Calculated properties

Co₂Si₂Y (space group I4/mmm)
functional: HSE
average DOS within approximately ±0.4 eV of the Fermi level: 0.243 states/eV per atom

PPdPtTe₃ (space group C2/m)
functional: HSE
average DOS within approximately ±0.4 eV of the Fermi level: 0.286 states/eV per atom

NNiSiSr (space group P4/nmm), C at the N position, 1 in every 8 substituted
functional: GAM
average DOS within approximately ±0.4 eV of the Fermi level: 0.356 states/eV per atom

La₂Ni₉Si (space group Cmmm), Y at the La position, 1 in every 6 substituted
functional: rev-vdW-DF2
average DOS within approximately ±0.4 eV of the Fermi level: 0.910 states/eV per atom

Pt₂SSe₂Te (space group Cm)
functional: r²SCAN+D3(BJ)
average DOS within approximately ±0.4 eV of the Fermi level: 0.200 states/eV per atom

CaCu₄Rh (space group F4̄3m)
functional: optPBE-vdW
average DOS within approximately ±0.4 eV of the Fermi level: 0.431 states/eV per atom

4H(a)-Se₂Ta, Ga at the Ta position (site 1 of 3), 6.25% Ga-doped
functional: optB88-vdW
average DOS within approximately ±0.4 eV of the Fermi level: 0.629 states/eV per atom

CuNbRh₂ (space group P4/mmm)
functional: r²SCAN
average DOS within approximately ±0.4 eV of the Fermi level: 0.300 states/eV per atom

Co₂Ni₅Pt₂ (space group C2/m)
functional: HSE12
remark: doubtful: the cell isn't fully relaxed
average DOS within approximately ±0.4 eV of the Fermi level: 0.272 states/eV per atom
spin polarisation near the Fermi level: -21.14 %
maximum local spin moment: 2.499 μ_B

MoPt₂Si₃ (space group Pmc2₁)
functional: r²SCAN+rVV10
average DOS within approximately ±0.4 eV of the Fermi level: 0.194 states/eV per atom

Al₃IrRu₂Sc₃ (space group P6̄2m)
functional: HISS
average DOS within approximately ±0.4 eV of the Fermi level: 0.487 states/eV per atom

IrLa₈Pt₅ (space group I4̄), Hf at the La position (next to 3 Pt), 12.5% Hf-doped
functional: GGA-PBEsol
average DOS within approximately ±0.4 eV of the Fermi level: 0.801 states/eV per atom

HfInZr₂ (space group P4/mmm)
functional: BEEF-vdW
average DOS within approximately ±0.4 eV of the Fermi level: 0.949 states/eV per atom

GeHfY (space group P4/nmm), Ti at the Hf position, 1 in every 8 substituted
functional: mBEEF
average DOS within approximately ±0.4 eV of the Fermi level: 0.740 states/eV per atom

rock salt CHf (space group Fm3̄m), Re at the Hf position, 1 in every 16 substituted
functional: GGA-PBEsol
average DOS within approximately ±0.4 eV of the Fermi level: 0.269 states/eV per atom

D019 Co₃W (space group P6₃/mmc)
functional: vdW-DF-cx
average DOS within approximately ±0.4 eV of the Fermi level: 0.892 states/eV per atom
spin polarisation near the Fermi level: -4.03 %
maximum local spin moment: 0.288 μ_B

IrMgZn₂ (space group I4/mmm), Pt at the Ir position, 1 in every 9 substituted
functional: TASK
average DOS within approximately ±0.4 eV of the Fermi level: 0.293 states/eV per atom

AlMg₆O₈ (space group Fm3̄m), neutral O vacancy (5-fold site), 60-atom simulation cell
functional: MS-B86bl
average DOS within approximately ±0.4 eV of the Fermi level: 0.476 states/eV per atom

Ag₃ScZn₂ (space group P6₃/mmc)
functional: HSE
average DOS within approximately ±0.4 eV of the Fermi level: 0.413 states/eV per atom

CuNi₅Se₈ (space group F4̄3m), Sn at the Ni position (4-fold site), 20% Sn-doped
functional: r²SCAN
average DOS within approximately ±0.4 eV of the Fermi level: 0.600 states/eV per atom

InTi₂ (space group I4/mmm)
functional: SOGGA
average DOS within approximately ±0.4 eV of the Fermi level: 0.994 states/eV per atom

GaMnRh₂ (space group P4/mmm), Al at the Ga position, 1 in every 8 substituted
functional: GGA-PBEsol
average DOS within approximately ±0.4 eV of the Fermi level: 0.481 states/eV per atom
spin polarisation near the Fermi level: 57.48 %
net spin magnetic moment per cell: 32.57 μ_B
maximum local spin moment: 3.474 μ_B

fluorite AmO₂, neutral Am vacancy, 24-atom simulation cell
functional: PBEsol+U
remark: doubtful
average DOS within approximately ±0.4 eV of the Fermi level: 0.369 states/eV per atom
spin polarisation near the Fermi level: 98.67 %

Hf₃N₈TiZr₄ (space group Cm)
functional: HISS
average DOS within approximately ±0.4 eV of the Fermi level: 0.283 states/eV per atom